Calculated properties

Task: estimate the LC-ωPBE-D3(BJ)/SMD//B3LYP-D4 result for the aqueous oxidation of the Si-C bond in Si(OH)2F-CH2SiH3, a cluster model of SiC or SiCO, by peracetic acid (3 further explicit waters, etchant at 1 mol/L, multistep oxidation) (remark: this method missed its lab check).
Answer: Gibbs energy of the reactant complex relative to the separated reactants (25 °C) 17.4 kJ/mol, Gibbs energy of the intermediate relative to the separated reactants (adduct, 25 °C) 66.6 kJ/mol, Gibbs energy of the second transition state relative to the separated reactants (C-O forms, Si-C breaks, O-O breaks and H transfer, 25 °C) 175.4 kJ/mol and Gibbs energy of the product complex relative to the separated reactants (25 °C) -294.3 kJ/mol

Q: What does PBE0-D3(BJ)/SMD//B3LYP-D4 give for the oxidation reaction between H2O2(aq) and the silicon-carbon bond of Si(OH)F2-CH3 (cluster representation of a low-permittivity organosilicate) (3 further explicit waters, etchant at 1 mol/L, multistep oxidation) (remark: this method missed its lab check)?
A: The Gibbs energy of the reactant complex relative to the separated reactants (25 °C) is 19.8 kJ/mol, the Gibbs energy of the intermediate relative to the separated reactants (adduct, 25 °C) is 58.9 kJ/mol, the Gibbs energy of the second transition state relative to the separated reactants (C-O forms, Si-C breaks, O-O breaks and H transfer, 25 °C) is 129.1 kJ/mol and the Gibbs energy of the product complex relative to the separated reactants (25 °C) is -311.9 kJ/mol.

Q: What does ωB97M-V/SMD//B3LYP-D4 give for the aqueous AlCl2(H2O)-AsH2 + H3PO4 reaction (Al–As cleavage, AlAs cluster model) (3 further explicit waters, etchant at 1 mol/L, a path on which the metal first binds the new group) (remark: this method missed its lab check; includes the metal's uptake of water; the metal may hold too few waters)?
A: The Gibbs energy of the reactant complex relative to the separated reactants (25 °C) is -1.1 kJ/mol, the Gibbs energy of the first transition state relative to the separated reactants (H transfer, 25 °C) is 12.5 kJ/mol, the Gibbs energy of the first intermediate relative to the separated reactants (with the bond whole and no new group other than water on the metal, 25 °C) is -68.3 kJ/mol, the Gibbs energy of the second transition state relative to the separated reactants (Al-O forms, 25 °C) is -17.1 kJ/mol, the Gibbs energy of the second intermediate relative to the separated reactants (with the bond whole and a new group other than water on the metal, 25 °C) is -90.7 kJ/mol and the Gibbs energy of the third transition state relative to the separated reactants (Al-As breaks, 25 °C) is -88.9 kJ/mol.

Q: What does ωB97M-V/SMD//B3LYP-D4 give for the aqueous oxidation of the Si-H bond of SiH(CH3)2-H (a cluster model of hydrogen-rich SiC or SiCO) by HO2⁻ (3 further explicit waters, etchant at 1 mol/L, one-step oxidation) (remark: this method missed its lab check)?
A: The Gibbs energy of the reactant complex relative to the separated reactants (25 °C) is 17.4 kJ/mol, the Gibbs energy of the transition state relative to the separated reactants (Si-O forms, H-O forms, Si-H breaks, O-O breaks and H transfer, 25 °C) is 90.6 kJ/mol and the Gibbs energy of the product complex relative to the separated reactants (25 °C) is -425.8 kJ/mol.

Q: What does PBE0-D3(BJ)/SMD//B3LYP-D4 give for F⁻-induced Si–C bond scission in Si(OH)3–CH3 (low-k SiCOH cluster model) in aqueous solution (1 further explicit water, etchant at 1 mol/L, associative path) (remark: this method missed its lab check; with so few waters the separated reactants lie too high, so the etchant seems too reactive)?
A: The Gibbs energy of the reactant complex relative to the separated reactants (25 °C) is -13.8 kJ/mol, the Gibbs energy of the first transition state relative to the separated reactants (Si-F forms, 25 °C) is 21.3 kJ/mol, the Gibbs energy of the intermediate relative to the separated reactants (adduct, 25 °C) is 15.5 kJ/mol, the Gibbs energy of the second transition state relative to the separated reactants (Si-C breaks and 2 H transfers, 25 °C) is 125.5 kJ/mol and the Gibbs energy of the product complex relative to the separated reactants (25 °C) is -82.0 kJ/mol.

Q: What does ωB97M-V/C-PCM//B3LYP-D4 give for the aqueous cleavage of the Si-O bond of Si(CH=CH2)(CH3)2-OSiH3 (a cluster model of a silylated oxide or low-k film) by H3PO4 (3 further explicit waters, etchant at 1 mol/L, direct path with no adduct) (remark: this method missed its lab check)?
A: The Gibbs energy of the reactant complex relative to the separated reactants (25 °C) is 33.8 kJ/mol, the Gibbs energy of the transition state relative to the separated reactants (Si-O forms, Si-O breaks and 3 H transfers, 25 °C) is 105.6 kJ/mol and the Gibbs energy of the product complex relative to the separated reactants (25 °C) is 16.9 kJ/mol.

Task: estimate the ωB97M-V/SMD//B3LYP-D4 result for cleavage of the In-O bond of an In(OH)2(H2O)-OZn(OH)(H2O)2 model cluster (oxide of In, Ga, Zn or Sn, e.g. IGZO, ITO) by HF in water (3 further explicit waters, etchant at 1 mol/L, a path on which the metal first binds the new group) (remark: this method missed its lab check; includes the metal's uptake of water; the metal may hold too few waters; forms with a further bridge, which can be much lower, were left out).
Answer: Gibbs energy of the reactant complex relative to the separated reactants (25 °C) -42.1 kJ/mol, Gibbs energy of the first transition state relative to the separated reactants (In-F forms, 25 °C) -21.3 kJ/mol, Gibbs energy of the intermediate relative to the separated reactants (with the bond whole and a new group other than water on the metal, 25 °C) -45.2 kJ/mol, Gibbs energy of the second transition state relative to the separated reactants (In-O breaks, 25 °C) -10.5 kJ/mol and Gibbs energy of the product complex relative to the separated reactants (25 °C) -28.3 kJ/mol

Task: estimate the ωB97M-V/C-PCM//B3LYP-D4 result for Cd(OH)(H2O)2–TeH + H2O (aqueous Cd–Te cleavage, CdTe cluster model) (3 further explicit waters, in pure water, hydrolysis) (remark: this method missed its lab check; a structure keeps a stray imaginary mode; includes the metal's uptake of water; the metal may hold too few waters).
Answer: Gibbs energy of the reactant complex relative to the separated reactants (25 °C) -20.4 kJ/mol, Gibbs energy of the transition state relative to the separated reactants (Cd-Te breaks, 25 °C) 48.4 kJ/mol and Gibbs energy of the product complex relative to the separated reactants (25 °C) 42.5 kJ/mol

Q: What does LC-ωPBE-D3(BJ)/SMD//B3LYP-D4 give for the oxidation of the Si–Ge bond in SiH(GeH3)2-GeH3 (a cluster model of SiGe) by aqueous H2O2 in the presence of HF (3 further explicit waters, etchant at 1 mol/L, its parts already together, multistep oxidation) (remark: this method missed its lab check)?
A: The Gibbs energy of the reactant complex relative to the separated reactants (25 °C) is 20.2 kJ/mol, the Gibbs energy of the first transition state relative to the separated reactants (Si-O forms and 2 H transfers, 25 °C) is 135.8 kJ/mol, the Gibbs energy of the intermediate relative to the separated reactants (adduct, 25 °C) is 135.4 kJ/mol, the Gibbs energy of the second transition state relative to the separated reactants (Ge-O forms, Si-Ge breaks, O-O breaks and 2 H transfers, 25 °C) is 159.1 kJ/mol and the Gibbs energy of the product complex relative to the separated reactants (25 °C) is -393.1 kJ/mol.

Q: What does PBE0-D3(BJ)/SMD//B3LYP-D4 give for the aqueous cleavage of the Si-N bond of Si(NHSiH3)2(NH2)-NH2 (a cluster model of silicon nitride) by H2F3⁻ (3 further explicit waters, etchant at 1 mol/L, associative path) (remark: this method missed its lab check)?
A: The Gibbs energy of the reactant complex relative to the separated reactants (25 °C) is -5.0 kJ/mol, the Gibbs energy of the first transition state relative to the separated reactants (Si-F forms, 25 °C) is 17.1 kJ/mol, the Gibbs energy of the intermediate relative to the separated reactants (adduct, 25 °C) is -38.0 kJ/mol, the Gibbs energy of the second transition state relative to the separated reactants (Si-N breaks, 25 °C) is -14.4 kJ/mol and the Gibbs energy of the product complex relative to the separated reactants (25 °C) is -81.3 kJ/mol.

Q: What does ωB97M-V/SMD//B3LYP-D4 give for the aqueous cleavage of the Si-O bond of the silicon oxynitride cluster model Si(NH2)(OH)2-OSiH3 by F⁻ with NH4⁺ (3 further explicit waters, etchant at 1 mol/L, its parts already together, associative path) (remark: this method missed its lab check)?
A: The Gibbs energy of the reactant complex relative to the separated reactants (25 °C) is 15.3 kJ/mol, the Gibbs energy of the first transition state relative to the separated reactants (Si-F forms, 25 °C) is 32.1 kJ/mol, the Gibbs energy of the intermediate relative to the separated reactants (adduct, 25 °C) is 21.7 kJ/mol, the Gibbs energy of the second transition state relative to the separated reactants (Si-O breaks, 25 °C) is 56.8 kJ/mol and the Gibbs energy of the product complex relative to the separated reactants (25 °C) is 1.0 kJ/mol.

Q: What does LC-ωPBE-D3(BJ)/SMD//B3LYP-D4 give for the breaking by HF in the presence of H3O⁺, in water, of the Si-Si bond of an edge Si(OH)2-Si on a ten-atom silicon cage capped with H (a (100)-face cluster model of silicon) (3 further explicit waters, etchant at 1 mol/L, its parts already together, associative path) (remark: this method missed its lab check)?
A: The Gibbs energy of the reactant complex relative to the separated reactants (25 °C) is 24.2 kJ/mol, the Gibbs energy of the first transition state relative to the separated reactants (Si-F forms and 2 H transfers, 25 °C) is 81.1 kJ/mol, the Gibbs energy of the intermediate relative to the separated reactants (adduct, 25 °C) is 77.5 kJ/mol, the Gibbs energy of the second transition state relative to the separated reactants (Si-Si breaks and 3 H transfers, 25 °C) is 105.4 kJ/mol and the Gibbs energy of the product complex relative to the separated reactants (25 °C) is -66.2 kJ/mol.

Task: estimate the PBE0-D3(BJ)/SMD//B3LYP-D4 result for the aqueous WO2(OH)-OWO2OH + H3PO4 reaction (W–O cleavage, WO3 cluster model) (1 further explicit water, etchant at 1 mol/L, a path on which the metal first binds the new group) (remark: this method missed its lab check; includes the metal's uptake of water; the metal may hold too few waters; forms with a further bridge, which can be much lower, were left out).
Answer: Gibbs energy of the reactant complex relative to the separated reactants (25 °C) -17.4 kJ/mol, Gibbs energy of the first transition state relative to the separated reactants (W-O forms, 25 °C) -13.2 kJ/mol, Gibbs energy of the first intermediate relative to the separated reactants (with the bond whole and a new group other than water on the metal, 25 °C) -28.1 kJ/mol, Gibbs energy of the second transition state relative to the separated reactants (W-O forms, 25 °C) -8.1 kJ/mol, Gibbs energy of the second intermediate relative to the separated reactants (with the bond whole and a new group other than water on the metal, 25 °C) -12.7 kJ/mol and Gibbs energy of the third transition state relative to the separated reactants (W-O breaks, 25 °C) 7.4 kJ/mol

Q: What does r2SCAN-D4/SMD//B3LYP-D4 give for HF2⁻-induced splitting of Si(OH)3-OSi(OSiH3)3 (SiO2 model cluster) at its Si–O bond under aqueous conditions (3 further explicit waters, etchant at 1 mol/L, associative path) (remark: this method missed its lab check)?
A: The Gibbs energy of the reactant complex relative to the separated reactants (25 °C) is -0.8 kJ/mol, the Gibbs energy of the first transition state relative to the separated reactants (Si-F forms and H transfer, 25 °C) is 38.9 kJ/mol, the Gibbs energy of the first intermediate relative to the separated reactants (adduct, 25 °C) is 22.5 kJ/mol, the Gibbs energy of the second intermediate relative to the separated reactants (adduct, 25 °C) is 25.7 kJ/mol, the Gibbs energy of the third transition state relative to the separated reactants (Si-O breaks, 25 °C) is 31.3 kJ/mol and the Gibbs energy of the product complex relative to the separated reactants (25 °C) is -5.4 kJ/mol.

Q: What does r2SCAN-D4/SMD//B3LYP-D4 give for wet-chemical scission of the tin silicate model compound SnF3–OSi(OH)3 at its Sn–O linkage by HF combined with H3O⁺ in aqueous medium (3 further explicit waters, etchant at 1 mol/L, its parts already together, a path on which the metal first binds the new group) (remark: this method missed its lab check; includes the metal's uptake of water; the metal may hold too few waters; forms with a further bridge, which can be much lower, were left out)?
A: The Gibbs energy of the reactant complex relative to the separated reactants (25 °C) is -87.1 kJ/mol, the Gibbs energy of the first transition state relative to the separated reactants (Sn-F forms and H transfer, 25 °C) is -56.6 kJ/mol, the Gibbs energy of the first intermediate relative to the separated reactants (with the bond whole and a new group other than water on the metal, 25 °C) is -106.3 kJ/mol, the Gibbs energy of the second intermediate relative to the separated reactants (with the bond whole and a new group other than water on the metal, 25 °C) is -102.0 kJ/mol, the Gibbs energy of the third transition state relative to the separated reactants (Sn-O breaks, 25 °C) is -74.9 kJ/mol and the Gibbs energy of the product complex relative to the separated reactants (25 °C) is -112.3 kJ/mol.

Task: estimate the ωB97M-V/C-PCM//B3LYP-D4 result for aqueous-phase Si–Sb bond cleavage of Si(OH)3–SbH2 by the HF2⁻ anion (cluster model of Si doped with Sb) (3 further explicit waters, etchant at 1 mol/L, associative path) (remark: this method missed its lab check).
Answer: Gibbs energy of the reactant complex relative to the separated reactants (25 °C) 6.1 kJ/mol, Gibbs energy of the first transition state relative to the separated reactants (Si-F forms, 25 °C) 51.0 kJ/mol, Gibbs energy of the first intermediate relative to the separated reactants (adduct, 25 °C) 29.6 kJ/mol, Gibbs energy of the second intermediate relative to the separated reactants (with the bond broken and a new group on the center, 25 °C) -21.9 kJ/mol, Gibbs energy of the third transition state relative to the separated reactants (H transfer, 25 °C) -0.1 kJ/mol and Gibbs energy of the product complex relative to the separated reactants (25 °C) -86.2 kJ/mol

Task: estimate the ωB97M-V/C-PCM//B3LYP-D4 result for the oxidation of the Ge–Si bond in Ge(SiH3)3-SiH3 (a cluster model of SiGe) by aqueous H2O2 in the presence of HCl (3 further explicit waters, etchant at 1 mol/L, its parts already together, one-step oxidation) (remark: this method missed its lab check).
Answer: Gibbs energy of the reactant complex relative to the separated reactants (25 °C) 38.2 kJ/mol, Gibbs energy of the transition state relative to the separated reactants (Ge-O forms, Si-O forms, Ge-Si breaks, O-O breaks and H transfer, 25 °C) 139.1 kJ/mol and Gibbs energy of the product complex relative to the separated reactants (25 °C) -418.0 kJ/mol

Task: estimate the ωB97M-V/C-PCM//B3LYP-D4 result for HF2⁻-induced splitting of Sc(OH)F(H2O)-NHSc(OH)2(H2O) (ScN model cluster) at its Sc–N bond under aqueous conditions (3 further explicit waters, etchant at 1 mol/L, a path on which the metal first binds the new group) (remark: this method missed its lab check; includes the metal's uptake of water; the metal may hold too few waters; forms with a further bridge, which can be much lower, were left out).
Answer: Gibbs energy of the reactant complex relative to the separated reactants (25 °C) -107.7 kJ/mol, Gibbs energy of the first transition state relative to the separated reactants (Sc-F forms, 25 °C) -78.4 kJ/mol, Gibbs energy of the first intermediate relative to the separated reactants (with the bond whole and a new group other than water on the metal, 25 °C) -142.5 kJ/mol, Gibbs energy of the second transition state relative to the separated reactants (Sc-F forms, 25 °C) -107.0 kJ/mol, Gibbs energy of the second intermediate relative to the separated reactants (with the bond whole and a new group other than water on the metal, 25 °C) -175.6 kJ/mol and Gibbs energy of the third transition state relative to the separated reactants (Sc-N breaks and H transfer, 25 °C) -113.0 kJ/mol

Q: What does ωB97M-V/SMD//B3LYP-D4 give for Ti(OH)2F–OTi(OH)3 + H2O (aqueous Ti–O cleavage, TiO2 cluster model) (3 further explicit waters, in pure water, hydrolysis) (remark: this method missed its lab check; includes the metal's uptake of water; the metal may hold too few waters; forms with a further bridge, which can be much lower, were left out)?
A: The Gibbs energy of the reactant complex relative to the separated reactants (25 °C) is -17.9 kJ/mol, the Gibbs energy of the transition state relative to the separated reactants (Ti-O breaks, 25 °C) is 24.1 kJ/mol and the Gibbs energy of the product complex relative to the separated reactants (25 °C) is 13.3 kJ/mol.

Q: What does r2SCAN-D4/SMD//B3LYP-D4 give for the aqueous oxidation of the Ge-Ge bond of GeH3-GeH3 (a cluster model of germanium) by H2SO5 (3 further explicit waters, etchant at 1 mol/L, its parts already together, one-step oxidation) (remark: this method missed its lab check)?
A: The Gibbs energy of the reactant complex relative to the separated reactants (25 °C) is 30.9 kJ/mol, the Gibbs energy of the transition state relative to the separated reactants (2 Ge-O bonds form, Ge-Ge breaks, O-O breaks and 2 H transfers, 25 °C) is 89.5 kJ/mol and the Gibbs energy of the product complex relative to the separated reactants (25 °C) is -339.7 kJ/mol.

Task: estimate the r2SCAN-D4/SMD//B3LYP-D4 result for the aqueous oxidation of the Si-H bond of SiH3-H by peracetic acid with HF (3 further explicit waters, etchant at 1 mol/L, its parts already together, one-step oxidation) (remark: this method missed its lab check).
Answer: Gibbs energy of the reactant complex relative to the separated reactants (25 °C) 22.3 kJ/mol, Gibbs energy of the transition state relative to the separated reactants (Si-O forms, H-O forms, Si-H breaks, O-O breaks and 4 H transfers, 25 °C) 84.9 kJ/mol and Gibbs energy of the product complex relative to the separated reactants (25 °C) -395.3 kJ/mol

Task: estimate the ωB97M-V/C-PCM//B3LYP-D4 result for the aqueous cleavage of the Si-O bond of Si(OSiH3)2(O⁻)-OSiH3 (a cluster model of SiO2 in an alkali) by water (helped by H3PO4) (3 further explicit waters, etchant at 1 mol/L, associative path) (remark: this method missed its lab check).
Answer: Gibbs energy of the reactant complex relative to the separated reactants (25 °C) -62.7 kJ/mol, Gibbs energy of the first intermediate relative to the separated reactants (adduct, 25 °C) -14.1 kJ/mol, Gibbs energy of the second transition state relative to the separated reactants (H transfer, 25 °C) -11.9 kJ/mol, Gibbs energy of the second intermediate relative to the separated reactants (adduct, 25 °C) -22.2 kJ/mol, Gibbs energy of the third intermediate relative to the separated reactants (adduct, 25 °C) -15.7 kJ/mol and Gibbs energy of the fourth transition state relative to the separated reactants (Si-O breaks, 25 °C) -9.6 kJ/mol

Task: estimate the ωB97M-V/C-PCM//B3LYP-D4 result for Al–N bond breaking in Al(NH2)2(NH3)-NHAl(NH2)2(NH3) (AlN model cluster) by H2O2(aq) with its O–O bond retained (3 further explicit waters, etchant at 1 mol/L, a path on which the metal first binds the new group) (remark: this method missed its lab check; includes the metal's uptake of water; the metal may hold too few waters; forms with a further bridge, which can be much lower, were left out).
Answer: Gibbs energy of the reactant complex relative to the separated reactants (25 °C) -185.3 kJ/mol, Gibbs energy of the first transition state relative to the separated reactants (Al-O forms, 25 °C) -150.2 kJ/mol, Gibbs energy of the intermediate relative to the separated reactants (with the bond whole and a new group other than water on the metal, 25 °C) -204.1 kJ/mol, Gibbs energy of the second transition state relative to the separated reactants (Al-N breaks, 25 °C) -162.1 kJ/mol and Gibbs energy of the product complex relative to the separated reactants (25 °C) -216.6 kJ/mol

Task: estimate the r2SCAN-D4/SMD//B3LYP-D4 result for Ge–O bond cleavage in GeH(SiH3)2-OH (a cluster model of SiGe) by H2O2 in aqueous solution with the reagent's O–O bond left intact (3 further explicit waters, etchant at 1 mol/L, direct path with no adduct) (remark: this method missed its lab check).
Answer: Gibbs energy of the reactant complex relative to the separated reactants (25 °C) 18.8 kJ/mol, Gibbs energy of the transition state relative to the separated reactants (Ge-O forms, Ge-O breaks and 4 H transfers, 25 °C) 67.2 kJ/mol and Gibbs energy of the product complex relative to the separated reactants (25 °C) 13.4 kJ/mol